First-principles data

[rev-vdW-DF2] trigonal WMo2Se4Te2 in P3m1, +1.2% uniaxial strain along [11-20]: calculated smallest direct gap = 0.681 eV